First-principles data

## 3C-SiC [F-43m], H-vacancy pair (Hᵢ–V_Si), 3C polytype, charge -1, spin 1, about C3v symmetry, nucleus: Si with 4 C at 1.88 to 1.89 Å, 4.65 Å from the atom with the most spin, mean of 6 alike
PBEsol on HSE06 geometries results
remark: the isotropic part lacks core polarization
isotropic ²⁹Si hyperfine parameter A_iso: -1.69 MHz
axial component b of the ²⁹Si hyperfine tensor (A∥ = a + 2b): -0.47 MHz

## Si, F-Au pair (Fᵢ–Au_Si), charge -1, spin 1/2, about Cs symmetry, nucleus: Si with 3 Si at 2.32 to 2.36 Å and 1 Au at 2.43 Å, with the most spin
PBEsol on HSE06 geometries results
remark: a mean over unlike nuclei or directions; sensitive to the k-mesh; the isotropic part lacks core polarization
isotropic ²⁹Si hyperfine parameter A_iso: -111 MHz
axial component b of the ²⁹Si hyperfine tensor (A∥ = a + 2b): -20.9 MHz